La$_2$Hf$_2$O$_7$(110) (Fd$\bar{3}$m)/TiO$_2$(100) (P4$_2$/mnm) junction by r²SCAN+rVV10 -> ideal work of separation 0.982 J/m², smallest cross-interface atomic separation 1.80 angstrom, interfacial dipole -1.80 eV
Si$_2$N$_2$O(100) (Cmc2$_1$)/Bi$_2$MgO$_6$(101) (P4$_2$/mnm) heterojunction by r²SCAN+rVV10 with HSE06 band edges -> valence band offset E$_v$(film) − E$_v$(substrate) 0.228 eV, conduction band offset E$_c$(film) − E$_c$(substrate) 5.81 eV
P63/mmc Ti(0001) on P312 SrGeTeO6(0001) by r²SCAN+rVV10 (remark: this method failed a lab check: work of separation) -> ideal work of separation 6.66 J/m²
Sc$_3$InN(100) (Pm$\bar{3}$m)/Au(100) (Fm$\bar{3}$m) junction by r²SCAN+rVV10 -> ideal work of separation 2.94 J/m², smallest cross-interface atomic separation 2.73 angstrom, ΔΦ (film relative to the substrate) -1.76 eV
CaGe$_2$O$_5$(100) (P$\bar{1}$)/YOF(0001) (R$\bar{3}$m) junction by r²SCAN+rVV10 -> ideal work of separation 0.754 J/m², smallest cross-interface atomic separation 2.25 angstrom, interfacial dipole 0.483 eV
Mg(0001) (P6$_3$/mmc)/Zr$_3$O(0001) (R$\bar{3}$c) junction by r²SCAN+rVV10 -> ideal work of separation 2.43 J/m², smallest cross-interface atomic separation 2.94 angstrom, ΔΦ (film relative to the substrate) -0.546 eV
MgB$_9$N(0001) (R$\bar{3}$m)/FeBO$_3$(0001) (R$\bar{3}$c) junction by r²SCAN+rVV10 -> ideal work of separation 1.84 J/m², smallest cross-interface atomic separation 1.49 angstrom, interfacial dipole -1.93 eV
BAs(111)B (F$\bar{4}$3m)/K$_3$P(10$\bar{1}$0) (P6$_3$/mmc) heterojunction by r²SCAN+rVV10 with HSE06 band edges -> valence band offset E$_v$(film) − E$_v$(substrate) 0.530 eV, conduction band offset E$_c$(film) − E$_c$(substrate) 1.41 eV